{"formula": "Pt substitutional at the Se site of freestanding single-layer InSe", "xc": "rev-vdW-DF2", "most stable charge with Fermi level in mid gap [e]": 0.00}